* H8AsPF2 (Cm): PBE+D3(BJ) (remark: doubtful) directionally averaged hole effective mass (harmonic mean) 4.391 mₑ
* BiSbSeTe2 (P1), neutral bismuth antisite on the selenium site (Bi_Se) (3-fold site), supercell size: 30 atoms, reference: pure elements: r2SCAN meta-GGA (remark: doubtful: it includes the strain energy of another functional's geometry) ΔEf 1.13 eV
* Al4SnGeSi2O14 (Cm): rigid-ion Morse (force field) (remark: doubtful: the cell and its end members may not have kept one structure) ΔE_mix vs. Cm Al2GeSiO7 and Cm Al2SnSiO7 8.374 meV/atom
* ZrSnGe4Si2O16 (Cm): r2SCAN meta-GGA electron band mass 0.35 mₑ
* MgZnSn2O6 (R3): PBE0@PBE calculated bandgap energy 4.51 eV
* Zn3S2Se (010) surface (Imm2), d_slab = 5.8 Å: r2SCAN meta-GGA conduction band minimum below the vacuum level 3.43 eV
* corundum-type V2O3 (R-3c): WC (remark: doubtful) electronic DOS in a window of about ±0.2 eV centered on the Fermi energy 0.317 states/eV per atom, near-EF spin polarization 40.17 %
* Ga2Al3AsSb4 (Cm), neutral gallium vacancy (V_Ga) (next to 4 Sb), supercell size: 30 atoms, reference: pure elements: PBEsol+D3 (remark: doubtful: it includes the strain energy of another functional's geometry) ΔEf 2.25 eV
* In7AlP2As6 (Pm): MACE-MPA-0 (machine-learned potential) E_form -0.27 eV per atom
* HfTiV2O8 (P1): MACE-MPA-0 (machine-learned potential) V/N 11.0 A^3/atom
* Zr2S2TeSe, nanosheet: HSE03 ionisation energy 5.64 eV
* Ta2CS2, sheet: DFT (PBEsol) calculated bandgap energy 0.00 eV